Computed values

We ran LAK ΔSCF on r2SCAN geometries on an O atom (neighbours Ga at 1.86 Å (which has 4 O), Zn at 1.96 Å (4 O), In at 2.15 Å (5 O), Zn at 2.29 Å (4 O); 2.83 Å from the defect) at an O vacancy (charge +2; the missing O was bonded to 1 In, 1 Ga and 2 Zn; nearest metals In at 2.2 Å, Zn at 2.6 Å, Zn at 2.8 Å, Ga at 2.9 Å and Zn at 3.0 Å) in amorphous oxide with a metal composition of In:Ga:Zn = 5:1:6 (remark: not checked against measurements; a learned potential made the glass; the structure isn't a minimum in HSE06; without the cell's charged background, about 0.2 eV higher per unit of positive charge) and found that its core-level O 1s binding-energy shift (relative to its element's mean in the defect-free film) is 0.73 eV.

We ran r2SCAN with HSE06 band edges on In on Al's site in MgAl2O4 spinel (space group Fd-3m) (with the pure elements as reservoirs) (remark: not checked against measurements) and found that its formation energy with Fermi level in mid gap is 4.68 eV and its most stable charge with Fermi level in mid gap is 0.00 e.

When the 4-formula-unit SrTiO3 perovskite supercell with 1 Hf substituted for Ti ((111) film clamped to the lattice of SrRuO3, space group P1, pseudocubic axes a ≤ b ≤ c) is calculated with DFT (PBEsol) (remark: the same calculation in r2SCAN+rVV10 missed its lab check; for one orientation of the dopants; the cell is polar, so this may be a frozen ferroelectric's response; r2SCAN+rVV10 missed a lab check of how strain shifts anatase's soft mode; omits the quantum motion that keeps real SrTiO3 non-polar), the soft-mode frequency along a is 85 cm-1, the soft-mode frequency along b is 88 cm-1, the soft-mode frequency along c is 210 cm-1, the soft-mode share of the ionic permittivity along a is 0.58, the soft-mode share of the ionic permittivity along b is 0.51 and the soft-mode share of the ionic permittivity along c is 0.23.

When the 13-cation-layer α-Al2O3(10-10) slab (corundum, R-3c) in vacuum (indexed on a 4.8 × 4.8 × 13.0 Å cell, bare) is calculated with r2SCAN+rVV10 (remark: this method missed its lab check), the change from the bulk in the spacing between cation layers 1 and 2 (counted from the surface, mean of both faces) is 0.2 %, the change from the bulk in the spacing between cation layers 2 and 3 (counted from the surface, mean of both faces) is 7.1 %, the change from the bulk in the spacing between cation layers 3 and 4 (counted from the surface, mean of both faces) is -3.3 %, the change from the bulk in the spacing between cation layers 4 and 5 (counted from the surface, mean of both faces) is 2.3 %, the change from the bulk in the spacing between cation layers 5 and 6 (counted from the surface, mean of both faces) is -0.8 % and the change from the bulk in the spacing between cation layers 6 and 7 (counted from the surface, mean of both faces) is 0.3 %.

When the Σ13[001](510) symmetrical tilt grain boundary in FCC rhodium is calculated with DFT (PBEsol) (remark: not checked against measurements), the work of separation is 4.23 J/m².

We ran ωB97M-V//ωB97X-D3(BJ) on the CO⁺ + MoBr2 + 2e⁻ fragmentation channel of gas-phase MoBr2(CO) under electron impact (remark: not checked against measurements) and found that its thermochemical threshold energy at 0 K is 15.24 eV.

We ran rev-vdW-DF2 on MoCl5 adsorbed on Ir(111)-(2×2)-O with 0.25 ML O in fcc hollows (coverage 0.98 per nm², reacted: split into MoCl4 (on Ir and O) and Cl (on Ir), 1 Mo-Cl bond opened) (remark: not checked against measurements; other products may be lower) and found that its reactive adsorption energy from the gas (negative if exothermic) is -3.79 eV.

We ran ωB97M-V//ωB97X-D3(BJ) on the gas-phase formation of Rh(CH2CHCH2)2Cl and SiCl3CH2CHCH2 from Rh(CH2CHCH2)3 and SiCl4 via ligand exchange (remark: not checked against measurements; part of the path wasn't followed, so the barrier may be higher) and found that its activation enthalpy at 298 K (from separated reactants, singlet path) is 105.7 kJ/mol.

When the elementary step CH2* → CH* + H* on the N-terminated (10-11) surface of ε-phase TaN is calculated with harmonic transition-state theory on r2SCAN+rVV10//rev-vdW-DF2 (remark: the same calculation in rev-vdW-DF2 missed its lab check on barriers), the log10 of the forward rate constant in s⁻¹ (200 °C) is 9.6, the log10 of the forward rate constant in s⁻¹ (300 °C) is 10.2, the log10 of the forward rate constant in s⁻¹ (400 °C) is 10.6 and the log10 of the backward rate constant in s⁻¹ (300 °C, per site at unit coverages) is 2.7.

We ran PBE0-D3(BJ) on the gas-phase reaction Al(N(CH3)2)2Cl → Al(N(CH3)2)(CH3N)Cl + CH3 (remark: not checked against measurements) and found that its reaction enthalpy at 298 K is 354.4 kJ/mol and its reaction entropy at 298 K and 1 bar is 191 J/(mol K).

We ran r2SCAN with HSE06 band edges on a substitutional hafnium dopant (Hf_Si) in Si (silicon) (with the pure elements as reservoirs) (remark: not checked against measurements) and found that its formation energy with Fermi level in mid gap is 2.30 eV and its most stable charge with Fermi level in mid gap is 0.00 e.

When the gas-phase reaction Hf(NHtBu)(NMe2)3 → Hf(NH2)(NMe2)3 + Me2C=CH2 is calculated with PBE0-D3(BJ), the magnitude of the transition state's imaginary frequency is 718 cm-1, the C-H distance in the transition state (breaking bond) is 1.760 Å, the N-C distance in the transition state (breaking bond) is 1.577 Å and the N-H distance in the transition state (forming bond) is 1.116 Å.